DFT results

low-density a-InGaZnO4 (ρ = 5.53 g/cm³), O atom (neighbours Ga at 1.85 Å (which has 4 O), Ga at 1.89 Å (4 O), Zn at 2.03 Å (4 O); 2.53 Å from the defect) at an O vacancy (charge +2; the missing O was bonded to 1 In, 1 Ga and 1 Zn; nearest metals Zn at 2.4 Å, In at 2.5 Å, Ga at 2.7 Å, Zn at 3.0 Å and In at 3.2 Å); r2SCAN (remark: not checked against measurements; a learned potential made the glass; without the cell's charged background, about 0.2 eV higher per unit of positive charge; with the core hole its sign may differ); initial-state O 1s binding-energy shift (relative to its element's mean in the defect-free film): 1.20 eV; initial-state O 1s binding-energy shift (relative to the same atom without the defect): 0.67 eV